First-principles data

bare Ru(0001), diethyl sulfide adsorbed, 1.01 nm² cell by r²SCAN+rVV10 => shortest distance from the molecule's S to the surface's Ru 2.31 angstrom, adsorbate net charge from Bader analysis 0.04 e